First-principles data

When ordered Cs0.5Rb0.25K0.25I (P2/m) is calculated with r²SCAN+rVV10, the hole mass (along b) is 2.5 m_e, the hole mass (at 6° from the normal to the bc plane) is 2.5 m_e and the hole mass (at 6° from c) is 2.6 m_e.
We ran r²SCAN on OsSm3O7 (Cmcm) and found that its hole mass (along b) is 6.6 m_e, its hole mass (along a) is 14 m_e and its hole mass (along c) is 49 m_e.
When ZnO (P63mc) is measured, the hole mass is 0.59 m_e (in the basal plane, polaron mass). When ZnO (phase not stated) is measured, the hole mass is 0.59 m_e (along c, 1.6 K, magnetoreflection). We ran r²SCAN on body-centered tetragonal zinc(II) oxide and found that its hole mass (in the ab plane) is 2.6 m_e and its hole mass (along c) is 0.46 m_e.
We ran r²SCAN+rVV10 on InTl3Br4 (I4/mmm) and found that its hole mass (in the ab plane) is 0.32 m_e and its hole mass (along c) is 0.51 m_e.
We ran r²SCAN on CoSr2PN (P2_1/m) and found that its hole mass (along b) is 1.4 m_e, its hole mass (at 12° from c) is 16 m_e and its hole mass (at 12° from the normal to the bc plane) is 34 m_e.
We ran r²SCAN+rVV10 on C14H28N2O12Zn (P-1) and found that its hole mass (along [1−1−1]) is 2.1 m_e and its hole mass (at 20° from [01−1]) is 20 m_e.
When Am2Be2SiO7 (P-42_1m) is calculated with r²SCAN, the hole mass (in the ab plane) is 43 m_e.
When antimony(III) fluoride (R-3) is calculated with r²SCAN+rVV10, the hole mass (in the ab plane) is 2.5 m_e and the hole mass (along c) is 1.5 m_e.
We ran r²SCAN on BeCaNaF5 (C2/c) and found that its hole mass (at 3° from a) is 6.5 m_e, its hole mass (along b) is 28 m_e and its hole mass (at 3° from the normal to the ab plane) is 44 m_e.
When C16H8F4I2N2O2 (P-1) is calculated with r²SCAN+rVV10, the hole mass (at 6° from the normal to the bc plane) is 1.1 m_e, the hole mass (at 18° from the normal to the ac plane) is 3.6 m_e and the hole mass (at 11° from c) is 18 m_e.
We ran r²SCAN+U+rVV10 on titanium(III) chloride (P-1) and found that its hole mass (at 19° from [10−1]) is 6.2 m_e, its hole mass (at 19° from b) is 10 m_e and its hole mass (at 18° from [101]) is 28 m_e.
When C12H14CoN4O5Se2 (P-1) is calculated with r²SCAN+rVV10, the hole mass (at 3° from a) is 27 m_e.
We ran r²SCAN+rVV10 on C2H5Cu2N5O5S (P2_1/c) and found that its hole mass (at 10° from a) is 8.3 m_e and its hole mass (along b) is 16 m_e.
We ran r²SCAN on CuNd2KS4 (Cmcm) and found that its hole mass (along a) is 0.60 m_e, its hole mass (along c) is 1.8 m_e and its hole mass (along b) is 6.4 m_e.
We ran r²SCAN+rVV10 on BiCa2SrN (P4/mmm) and found that its hole mass (in the ab plane) is 0.47 m_e and its hole mass (along c) is 0.13 m_e.
When NaScB4H16 (Cmcm) is calculated with r²SCAN, the hole mass (along a) is 4.0 m_e, the hole mass (along c) is 4.0 m_e and the hole mass (along b) is 4.5 m_e.
We ran r²SCAN+rVV10 on C14H18N6 (P-1) and found that its hole mass (at 4° from a) is 1.2 m_e and its hole mass (at 6° from [01−1]) is 11 m_e.
We ran r²SCAN+rVV10 on AuBaLiSe2 (Cmme) and found that its hole mass (along a) is 0.27 m_e, its hole mass (along b) is 0.55 m_e and its hole mass (along c) is 7.5 m_e.
When Cs2BaPbSb2 (Pmc21) is calculated with r²SCAN+rVV10, the hole mass (along a) is 0.47 m_e, the hole mass (along b) is 0.61 m_e and the hole mass (along c) is 0.72 m_e.
When TaCuLi4O6 (C2) is calculated with r²SCAN, the hole mass (at 6° from a) is 7.6 m_e, the hole mass (along b) is 8.6 m_e and the hole mass (at 6° from the normal to the ab plane) is 28 m_e.
When TlNaCl2 (R-3m) is calculated with r²SCAN+rVV10, the hole mass (in the ab plane) is 2.3 m_e and the hole mass (along c) is 0.44 m_e.
We ran r²SCAN on BaVO5SeF (Pbca) and found that its hole mass (along b) is 3.5 m_e, its hole mass (along c) is 6.0 m_e and its hole mass (along a) is 18 m_e.
We ran r²SCAN+U+rVV10 on MgV2Br6 (C2/m) and found that its hole mass (along b) is 4.0 m_e, its hole mass (at 2° from a) is 6.7 m_e and its hole mass (at 2° from the normal to the ab plane) is 25 m_e.
We ran r²SCAN+rVV10 on Sb4(P2Se6)3 (P21/c) and found that its hole mass (along b) is 1.4 m_e, its hole mass (at 31° from the normal to the bc plane) is 2.1 m_e and its hole mass (at 12° from [10−1]) is 4.0 m_e.